{"formula": "YAgSeTe", "sg": "Cmm2", "xc": "N12", "calculated widest gap near the Fermi level [eV]": 0.646, "calculated gap between filled and empty levels [eV]": 0.646}
{"formula": "Pd3Ni", "sg": "P63/mmc", "xc": "r2SCAN meta-GGA", "remark": "doubtful: the cells may be in different spin or electronic states, so their differences needn't come from the stated change", "density of states within about 0.2 eV of the Fermi level [states/eV per atom]": 1.486, "spin polarisation near the Fermi level [%]": -80.85}
{"formula": "Co3GaAl3", "sg": "R-3m", "case": "neutral Al on the Ga site (Al_Ga), 28-atom cell", "xc": "optB88-vdW", "density of states within about 0.4 eV of the Fermi level [states/eV per atom]": 0.531, "spin polarisation near the Fermi level [%]": 8.91, "net spin moment of the cell [μB]": 2.607, "largest spin moment on one atom [μB]": 0.232}
{"formula": "RuIrCu2Al8", "sg": "C222", "xc": "HLE17", "density of states within about 0.4 eV of the Fermi level [states/eV per atom]": 0.392}